## SrPbMgH<sub>6</sub> (P3m1)
N12 results
lowest optical phonon at the zone centre (negative if imaginary): 85.54 cm⁻¹
mean electronic relative permittivity: 7.639
long-wavelength refractive index (mean over directions): 2.764
birefringence (extraordinary less ordinary index): 0.049

## In<sub>3</sub>BP<sub>4</sub> (Amm2)
MACE-MPA-0 (machine-learned potential) results
lowest optical phonon at the zone centre (negative if imaginary): 55.22 cm⁻¹

## FeCo<sub>9</sub>Ni<sub>2</sub> (P3m1)
DFT-r2SCAN results
lowest optical phonon at the zone centre (negative if imaginary): 15.43 cm⁻¹

## CoFe2Zn (P4mm)
MACE-MPA-0 (machine-learned potential) results
lowest optical phonon at the zone centre (negative if imaginary): 164.6 cm⁻¹

## hunchunite (Au<sub>2</sub>Pb), -1.5% biaxial strain in the (001) plane, other dimensions held
PET-OMat-S (machine-learned potential) results
lowest optical phonon at the zone centre (negative if imaginary): -26.36 cm⁻¹

## H<sub>3</sub>Te<sub>2</sub> (P1)
PET-OMAD-S+D3(BJ) (machine-learned potential) results
lowest optical phonon at the zone centre (negative if imaginary): 48.86 cm⁻¹

## Nb<sub>8</sub>Mn (I4/mmm)
GFN1-xTB (tight binding) results
lowest optical phonon at the zone centre (negative if imaginary): 62.83 cm⁻¹

## Cu<sub>2</sub>ZnIn<sub>2</sub>Se<sub>5</sub> (Cm)
DFT-PBEsol results
lowest optical phonon at the zone centre (negative if imaginary): 41.41 cm⁻¹

## Zr2TiS6 (P-31m)
rev-vdW-DF2 results
lowest optical phonon at the zone centre (negative if imaginary): 61.96 cm⁻¹

## Zr<sub>4</sub>Ta<sub>4</sub>SiGe<sub>3</sub> (Pm)
DFT-PBEsol results
lowest optical phonon at the zone centre (negative if imaginary): 97.14 cm⁻¹

## CsPtO<sub>6</sub>I (P312)
DFT-r2SCAN results
lowest optical phonon at the zone centre (negative if imaginary): 51.55 cm⁻¹

## Ta<sub>2</sub>FeZn (P4/mmm)
DFT-r2SCAN results
lowest optical phonon at the zone centre (negative if imaginary): 103.8 cm⁻¹

## Y2Sc2BiSe3 (Cmmm)
DFT-HSE06 results
lowest optical phonon at the zone centre (negative if imaginary): 46.75 cm⁻¹

## Ti<sub>8</sub>MoWNi<sub>6</sub> (I4/mmm)
MACE-MPA-0 (machine-learned potential) results
lowest optical phonon at the zone centre (negative if imaginary): -98.03 cm⁻¹

## Ta4C5 (I4/m)
SevenNet-l3i5 (machine-learned potential) results
lowest optical phonon at the zone centre (negative if imaginary): 108.5 cm⁻¹

## Ga<sub>6</sub>AsSb<sub>5</sub> (Pmm2)
PET-OMat-S (machine-learned potential) results
lowest optical phonon at the zone centre (negative if imaginary): 41.87 cm⁻¹

## Fe<sub>2</sub>Pt<sub>7</sub> (P-31m)
MACE-MPA-0 (machine-learned potential) results
lowest optical phonon at the zone centre (negative if imaginary): 60.69 cm⁻¹

## CSe<sub>2</sub> (P4<sub>2</sub>/mnm), at 2 GPa
rVV10 results
lowest optical phonon at the zone centre (negative if imaginary): 47.79 cm⁻¹

## Ti<sub>3</sub>Au (Pm-3m), on the lattice of Ti3Cu
MACE-MPA-0 (machine-learned potential) results
lowest optical phonon at the zone centre (negative if imaginary): 143.2 cm⁻¹

## Ba<sub>2</sub>Mg<sub>2</sub>AgAu<sub>3</sub>Zn<sub>2</sub> (C2)
MACE-MPA-0 (machine-learned potential) results
lowest optical phonon at the zone centre (negative if imaginary): 17.06 cm⁻¹

## Cu2ZnGa2S5 (Cm)
MACE-MPA-0+D3(BJ) (machine-learned potential) results
lowest optical phonon at the zone centre (negative if imaginary): 58.65 cm⁻¹

## Cu<sub>2</sub>CdSiTe<sub>4</sub> (Aem2)
DFT-PBEsol results
lowest optical phonon at the zone centre (negative if imaginary): 31.59 cm⁻¹

## AgCuIn2S4 (I-42m)
PET-MAD-S 1.6 (machine-learned potential) results
lowest optical phonon at the zone centre (negative if imaginary): 44.91 cm⁻¹

## Fe<sub>2</sub>Pd<sub>3</sub>Pt<sub>2</sub>Ni (Pmm2)
MACE-MPA-0 (machine-learned potential) results
lowest optical phonon at the zone centre (negative if imaginary): 69.54 cm⁻¹